Ba2RuInO6 (space group Fm-3m), Cd-on-In substitution, site fraction 1/4 / r2SCAN+rVV10 (remark: not the ground state) / ΔE_sub 2.34 eV
MgHg2Te3 (space group Imm2), (010) surface, 6.9 Å film / r²SCAN / computed electronic band gap 1.56 eV
CuMoO4 (space group Cmcm) / HISS / magnetic moment per atom 0.17 μ_B/atom
BaHfS3 (space group R-3c), La-on-Ba substitution, site fraction 1/6 / r²SCAN / lattice parameter a 7.069 Å / cell parameter along the c axis 16.89 Å / average of the 9 shortest interatomic distances from the doping site 3.222 Å / ΔV_atom/V_atom -1.323 %
CdZn3S2Te2 (space group Pm), neutral S monovacancy (next to 2 Cd and 2 Zn), 32-atom supercell, referenced to the pure elements / GGA-PBEsol / E_form 2.73 eV
Pt4Au (space group I4/m), (101) surface plane, 10.0-Å-thick slab / GGA-PBEsol / D(E) averaged from about 0.2 eV below to about 0.2 eV above EF 1.596 states/eV per atom
Nb2WGe2 (space group P4/mbm) / r²SCAN / mass density 10.58 g/cm^3 / mean distance to the closest neighbouring atom 2.593 Å / lattice parameter a 6.714 Å / cell parameter along the c axis 3.587 Å / average bond length from Ge to its 9 closest atoms 2.650 Å
HfTi2CrC4 (space group C2/m), (010) surface plane, 7.7-Å-thick slab / LDA / D(E) averaged from about 0.2 eV below to about 0.2 eV above EF 0.458 states/eV per atom / spin polarization P close to the Fermi level 26.54 % / largest local spin magnetic moment μ_spin 1.191 μ_B